Calculated properties

MoWO6 in Pma2 / HISS (remark: doubtful) / harmonic average of the effective mass of holes over crystal directions: 1.337 m0
Cu2MgSiSeSTe2 in Cm / TASK (remark: doubtful) / harmonic average of the effective mass of holes over crystal directions: 0.593 m0
Na3ScP2O8 in C2/m / r2SCAN+D3(BJ)-ATM / harmonic average of the effective mass of holes over crystal directions: 2.985 m0
CaCdZn3Se5 in Imm2 / DFT (r2SCAN) / harmonic average of the effective mass of holes over crystal directions: 0.786 m0
MgPbAsP in I212121 / r2SCAN+D3(BJ) / harmonic average of the effective mass of holes over crystal directions: 0.141 m0
HgZn4S4Se in R3m / TASK / harmonic average of the effective mass of holes over crystal directions: 0.498 m0
InAl3As4 in Pm / DFT (LDA) / harmonic average of the effective mass of holes over crystal directions: 0.220 m0
SnZr2Se3S3 in P1 / TASK / harmonic average of the effective mass of holes over crystal directions: 0.729 m0
SrTiCl6 in R-3m / DFT (r2SCAN) / harmonic average of the effective mass of holes over crystal directions: 3.455 m0
CsMg4P2As in P4/mmm / DFT (r2SCAN) / harmonic average of the effective mass of holes over crystal directions: 1.206 m0
RbVN2 in Fd-3m / SCAN (remark: doubtful) / harmonic average of the effective mass of holes over crystal directions: 0.282 m0
Li2AgBiCl6 in R3 / PBEsol+D3(BJ) / harmonic average of the effective mass of holes over crystal directions: 2.839 m0
Zn3SeTeS in Cc / DFT (r2SCAN) (remark: doubtful) / harmonic average of the effective mass of holes over crystal directions: 0.302 m0
Cd3HgSSe3 in Pm / DFT (r2SCAN) / harmonic average of the effective mass of holes over crystal directions: 0.213 m0 / highest phonon frequency at q = 0 for the cell used in the calculation: 262.0 cm^-1 / Cd4SSe3–Hg4SSe3 mixing energy (Pm endmembers as reference): 7.436 meV/atom
BaCaW2O8 in I-4 / WC (remark: doubtful) / harmonic average of the effective mass of holes over crystal directions: 2.342 m0
RbKCdO2 in I4mm / revTPSS / harmonic average of the effective mass of holes over crystal directions: 2.074 m0
Ba4TeSe3 in R-3m / DFT-PBEsol / harmonic average of the effective mass of holes over crystal directions: 0.551 m0 / polycrystalline shear modulus in the Voigt-Reuss-Hill approximation: 21.38 GPa / Hill Young's modulus EH: 54.00 GPa / elastic constant C11: 64.67 GPa / elastic constant C12: 20.61 GPa
MgInGaHfO6 in R3 / DFT-PBEsol / harmonic average of the effective mass of holes over crystal directions: 2.407 m0 / polycrystalline shear modulus in the Voigt-Reuss-Hill approximation: 72.65 GPa / Hill Young's modulus EH: 191.3 GPa / elastic constant C11: 291.3 GPa / elastic constant C12: 145.9 GPa / elastic constant C13: 109.8 GPa
Ga2Al5P4As3 in R3m / DFT (LDA) / harmonic average of the effective mass of holes over crystal directions: 0.254 m0
CsCaCuSe2 in Cmme / DFT (r2SCAN) (remark: doubtful) / harmonic average of the effective mass of holes over crystal directions: 1.995 m0
Al2Ga3N3O3 in Pmm2 / DFT (LDA) (remark: doubtful) / harmonic average of the effective mass of holes over crystal directions: 2.147 m0
AgAuCuPSe4 in I-4 / LAK / harmonic average of the effective mass of holes over crystal directions: 0.197 m0
Li2InAlSe4 in I-4 / DFT-PBEsol / harmonic average of the effective mass of holes over crystal directions: 0.579 m0 / polycrystalline shear modulus in the Voigt-Reuss-Hill approximation: 15.04 GPa / Hill Young's modulus EH: 39.62 GPa / elastic constant C11: 48.22 GPa / elastic constant C12: 25.86 GPa / elastic constant C13: 31.98 GPa
Sr2OsO6 in P-3 / hybrid DFT (HSE06) (remark: doubtful) / harmonic average of the effective mass of holes over crystal directions: 1.922 m0